Simulation summary

According to PBEsol ΔSCF on r2SCAN+rVV10 geometries, a surface Al atom (bonded to 4 O, and to N of the adsorbate; 1.8 Å below the adsorbate-free surface's top heavy atom) beside intact adsorbed Hf(NEtMe)4 on amorphous Al2O3 bearing 7.2 OH groups per square nanometer (adsorption density 0.45 nm⁻²) (remark: its lab check passed, but had no case like this; one small patch, and a learned potential made the glass; the surface is metastable, as it has a lower form; its calibration, in a metal, may not carry over; at best metastable, as a reacted form is lower) has a BE(Al 2p3/2) relative to E_vac of the surface prior to adsorption (single-line experimental calibration) of 79.12 eV.
According to HSE06 ΔSCF on r2SCAN+rVV10 geometries, a surface Al atom (bonded to 3 N, and to N of the adsorbate; 1.7 Å below the adsorbate-free surface's top heavy atom) beside intact adsorbed HNMe2 on AlN(0001) with 0.75 F per top-layer Al atom (adsorption density 1.00 nm⁻²) (remark: its lab check passed, but had no case like this; the slab has an unscreened polarization field; the slab's own field lowers the top's lines by roughly 0.55 eV against the substrate's; its calibration, in a metal, may not carry over; a bond of the surface opens) has a BE(Al 2p3/2) relative to E_vac of the surface prior to adsorption (single-line experimental calibration) of 80.16 eV.